Crystal; System; Method; Remark; Result
a-In–Ga–Zn–O with cation ratio In:Ga:Zn = 2:2:1; "O atom (bonded to 2 In, 1 Ga and 1 Zn; 2.80 Å from the defect) at interstitial H (charge -1; as a hydroxyl; nearest metals Zn at 2.5 Å, Ga at 2.5 Å, In at 2.8 Å, Zn at 2.8 Å and In at 3.0 Å)"; LAK on r2SCAN geometries; "such values missed their lab check; a learned potential made the glass; metals trap two of the electrons, and in HSE06 such forms are almost never as stable as charge +1"; electric quadrupole coupling constant C_Q of the O-17 nucleus 2.73 MHz
amorphous InGaZnO4; O atom (bonded to 2 In, 1 Ga and 1 Zn at 1.97 to 2.54 Å), defect-free, quenched sample 5; LAK on r2SCAN geometries; "such values missed their lab check; a learned potential made the glass"; electric quadrupole coupling constant C_Q of the O-17 nucleus 1.58 MHz
amorphous In-Ga-Zn oxide (In:Ga:Zn = 3:1:2); O atom (bonded to 1 In, 1 Ga and 1 Zn at 1.83 to 2.30 Å), defect-free, quenched sample 6; HSE06 on r2SCAN geometries; "such values missed their lab check; a learned potential made the glass"; electric quadrupole coupling constant C_Q of the O-17 nucleus 2.83 MHz
amorphous InZnO_x (In/Zn = 1/3); "O atom (bonded to 2 In and 2 Zn; 3.28 Å from the defect) at an O vacancy holding one H (charge -1; as H on metal; the missing O was bonded to 1 In and 3 Zn; nearest metals In at 1.4 Å, Zn at 1.8 Å, Zn at 2.1 Å, Zn at 2.7 Å and Zn at 3.3 Å)"; HSE06 on r2SCAN geometries; "such values missed their lab check; a learned potential made the glass; it may ionize in a larger cell; metals trap two of the electrons, and in HSE06 such forms are almost never as stable as charge +1; the sign means little, as η is near 1"; electric quadrupole coupling constant C_Q of the O-17 nucleus 2.56 MHz
a-In–Ga–Zn–O with cation ratio In:Ga:Zn = 3:1:1; O atom (bonded to 3 In and 1 Ga at 1.87 to 2.30 Å), defect-free, quenched sample 3; LAK on r2SCAN geometries; "such values missed their lab check; a learned potential made the glass"; electric quadrupole coupling constant C_Q of the O-17 nucleus 2.61 MHz
amorphous InZnO_x (In/Zn = 1/5); O atom (bonded to 1 In and 3 Zn at 1.92 to 2.25 Å) (the lower in coupling of 2 such), defect-free, quenched sample 1; HSE06 on r2SCAN geometries; "such values missed their lab check; a learned potential made the glass"; electric quadrupole coupling constant C_Q of the O-17 nucleus -2.75 MHz
amorphous InZnO_x (In/Zn = 1/1); "O atom (bonded to 3 In and 1 Zn; 2.72 Å from the defect) at an O vacancy holding one H (charge +1; as H on metal; the missing O was bonded to 1 In and 3 Zn; nearest metals Zn at 1.7 Å, In at 2.2 Å, Zn at 2.4 Å, Zn at 2.5 Å and In at 3.3 Å)"; DFT-r2SCAN; "such values missed their lab check; a learned potential made the glass"; "electric quadrupole coupling constant C_Q of the O-17 nucleus -2.00 MHz; ηQ 0.35"
a-In–Ga–Zn–O with cation ratio In:Ga:Zn = 1:1:2; "O atom (bonded to 1 In, 1 Ga and 2 Zn; 3.98 Å from the defect) at interstitial H (charge -1; as a hydroxyl; nearest metals Zn at 2.4 Å, Zn at 2.5 Å, Zn at 2.6 Å, In at 2.8 Å and Zn at 3.1 Å)"; DFT-r2SCAN; "such values missed their lab check; a learned potential made the glass; it may ionize in a larger cell; metals trap two of the electrons, and in HSE06 such forms are almost never as stable as charge +1"; "electric quadrupole coupling constant C_Q of the O-17 nucleus 1.48 MHz; ηQ 0.19"
a-In–Ga–Zn–O with cation ratio In:Ga:Zn = 2:1:1; "O atom (bonded to 2 In, 1 Ga and 1 Zn; 3.20 Å from the defect) at an O vacancy holding two H (charge +2; as one H on metal and a hydroxyl; the missing O was bonded to 1 In, 1 Ga and 2 Zn; nearest metals In at 1.8 Å, Zn at 2.0 Å, Zn at 2.2 Å, Ga at 2.4 Å and Zn at 3.6 Å)"; HSE06 on r2SCAN geometries; "such values missed their lab check; a learned potential made the glass; the sign means little, as η is near 1"; electric quadrupole coupling constant C_Q of the O-17 nucleus 1.37 MHz
amorphous Ga2O3; "O atom (neighbours Ga at 1.84 Å (which has 5 O), Ga at 1.86 Å (4 O), Ga at 1.88 Å (5 O); 2.57 Å from the defect) at interstitial H (charge -1; as H on metal; nearest metals Ga at 1.6 Å, Ga at 2.8 Å, Ga at 2.9 Å, Ga at 3.0 Å and Ga at 3.2 Å)"; LAK on r2SCAN geometries; "such values missed their lab check; a learned potential made the glass; usually not the lowest form at this charge"; "electric quadrupole coupling constant C_Q of the O-17 nucleus 3.28 MHz; ηQ 0.12"
a-In–Ga–Zn–O with cation ratio In:Ga:Zn = 4:2:3; "O atom (bonded to 1 In, 1 Ga and 2 Zn; 2.87 Å from the defect) at an O vacancy holding one H (charge -1; as H on metal; the missing O was bonded to 3 In; nearest metals In at 1.7 Å, In at 2.1 Å, In at 2.3 Å, Ga at 3.0 Å and Zn at 3.1 Å)"; HSE06 on r2SCAN geometries; "such values missed their lab check; a learned potential made the glass; it may ionize in a larger cell; metals trap two of the electrons, and in HSE06 such forms are almost never as stable as charge +1"; electric quadrupole coupling constant C_Q of the O-17 nucleus 2.03 MHz
a-In–Ga–Zn–O with cation ratio In:Ga:Zn = 1:3:6; O atom (bonded to 1 In and 3 Zn at 1.92 to 2.12 Å), defect-free, quenched sample 3; r2SCAN with semicore states; "such values missed their lab check; a learned potential made the glass"; electric quadrupole coupling constant C_Q of the O-17 nucleus 2.98 MHz
amorphous InGaO_x (In/Ga = 3/1); "O atom (of a hydroxyl; neighbours In at 2.13 Å (which has 6 O), Ga at 2.20 Å (5 O), In at 2.25 Å (5 O); H at 0.972 Å; 0.97 Å from the defect) at interstitial H (charge +1; as a hydroxyl; nearest metals In at 2.8 Å, Ga at 2.9 Å, In at 2.9 Å, In at 3.1 Å and In at 3.1 Å)"; DFT-r2SCAN; "such values missed their lab check; a learned potential made the glass; includes a lasting rearrangement of the glass"; "electric quadrupole coupling constant C_Q of the O-17 nucleus -6.37 MHz; ηQ 0.26"